First-principles data

Hf2Ru (space group P-3m1) was studied in PBEsol, where its rigidity modulus equals 34 GPa and its Young's modulus (Y) equals 95 GPa.

Within r2SCAN, Sr2AgSF3 (space group P4/nmm) is found to have a rigidity modulus of 33 GPa and a Young's modulus (Y) of 86 GPa.

Within r2SCAN, HfZr2N2Te (space group P6_3/mmc) is found to have a rigidity modulus of 107 GPa and a Young's modulus (Y) of 268 GPa.

Within r2SCAN, PdTi8Ge4Te8 (space group R-3m) is found to have a rigidity modulus of 31 GPa and a Young's modulus (Y) of 79 GPa.